DFT results

1. YAlO3 [Pnma], Sn substituting for Al, 1 in 8: r2SCAN meta-GGA total spin moment per cell 1 μ_B, largest single-site spin moment (m_max) 0.242 μ_B
2. SnMnS₄ [P2/m, No. 10]: rVV10 incompressibility 42 GPa
3. Ga3B4P7 [I-4m2]: r2SCAN meta-GGA lattice parameter along the a axis 3.445 Å, lattice parameter c 35.49 Å
4. Nb5Au [Cmmm], (100) surface, 6.9 Å film: vdW-DF3-opt1 (remark: doubtful: it includes the strain energy of another functional's geometry) surface energy per unit area 2.41 J/m^2
5. (100) TlAuS₂ surface [P4/mbm, No. 127], 14.8 Å thick layer: HSE06 hybrid DFT ionization potential (IP) 5.65 eV
6. GaAlSr₂Ba₄O₂ [I4/mmm, No. 139]: r2SCAN meta-GGA elastic Debye temperature θD 228.2 K
7. (001) TlK₂Cl₃ surface [Immm, No. 71], 20.0 Å thick layer: r2SCAN meta-GGA surface energy per unit area 0.29 J/m^2
8. NiIrSi [P4/nmm, No. 129], Si_Ni⁰ defect, relative to the pure elements, supercell of 24 atoms: BLYP (remark: doubtful: it includes the strain energy of another functional's geometry) formation energy 1.01 eV